barium radium fluoride (BaRa3F8) (Pm-3m, No. 221) was studied in r2SCAN meta-GGA, where its hole effective mass (harmonic mean over directions) equals 3.338 m_e, its GH equals 22.96 GPa, its Young's modulus (Voigt–Reuss–Hill average) equals 60.70 GPa, its enthalpy of mixing ΔH_mix from the Fm-3m end members RaF2 and BaF2 equals 2.340 meV/atom, its Poisson's ratio from the Hill-averaged bulk and shear moduli equals 0.322 and its isotropic aggregate VP equals 3.724 km/s. The (001) surface of Cu2In (Cmcm) (10.7 Å film) was studied in r2SCAN meta-GGA, where its DOS near EF (about ±0.2 eV) equals 0.327 states/eV per atom. Cl substituting for S (next to 2 Cd and 2 Zn) in Mg2CdZn3S6 (Cm) (1 in 12) was studied in r²SCAN+D3(BJ) (remark: doubtful: a missing or small moment may come from starting with too little spin, or none), where its theoretical widest band gap in the vicinity of the Fermi level equals 2.201 eV. Within MS1, CdCuSi2P4 (I-4, No. 82) is found to have an atomic volume of 19.5 Å3/atom. Within r2SCAN meta-GGA, a neutral Zr vacancy (6-fold site) in Zr3Ge2 (P4/mbm) (30-atom cell, Zr-rich) is found to have a ΔEf of 3.74 eV. Within r2SCAN meta-GGA, a sheet of Mo3Re2S7Te3 (Cm, No. 8) (1L) (remark: doubtful) is found to have a CBM depth below vacuum of 4.91 eV. Within r2SCAN meta-GGA, a Fe_Cr center in magnesium chromium fluoride (MgCrF6) (R-3, No. 148) (1 of 4 replaced) (remark: doubtful) is found to have an energy of substitution of 3.08 eV. A neutral Va_Mn center in rubidium manganese fluoride (Rb2MnF5) (P4/mmm, No. 123) (simulation box of 32 atoms) was studied in RS-DDH, where its theoretical widest band gap in the vicinity of the Fermi level equals 2.676 eV, its theoretical gap between the highest occupied and lowest unoccupied levels equals 1.546 eV, its total spin magnetic moment of the cell equals 1 μ_B and its largest atomic spin magnetic moment equals 3.451 μ_B. A neutral Cl_i center in potassium nickel iridium chloride (KNiIrCl6) (P312, No. 149) (pure-element reservoirs, 27-atom supercell) was studied in GGA-PBEsol, where its ΔEf equals 0.64 eV. Sr2Mg2Zn3AuGa4 (Cm, No. 8) was studied in MACE-MPA-0 (machine-learned potential), where its vt (polycrystal) equals 2.156 km/s and its elastic Debye temperature θD equals 256.9 K. Within r2SCAN meta-GGA, Sb substituting for Pb (6-fold site) in Pb3O4 (P42/mbc) (1 in 12) is found to have a lattice parameter a of 8.887 angstrom, a c-axis lattice parameter of 6.651 angstrom, a mean distance between the dopant and its 6 nearest neighbours of 2.009 angstrom and a volume change per atom of -0.039 %. Within r2SCAN meta-GGA, a Tl_Al center in strontium rhodium aluminum silicide (SrRhAl4Si2) (P4/mmm, No. 123) (1 of 16 replaced) is found to have a lattice parameter a of 4.230 angstrom, a c-axis lattice parameter of 8.360 angstrom, a mean distance between the dopant and its 9 nearest neighbours of 2.877 angstrom and a volume change per atom of 1.811 %.